{"compound": "RbMgSbI6", "space_group": "No. 149", "method": "r2SCAN meta-GGA", "calculated lowest direct band-gap energy E_dir [eV]": 2.797}
{"compound": "CdBePH", "space_group": "No. 156", "method": "HSEsol", "atomic volume [Å^3/atom]": 13.0}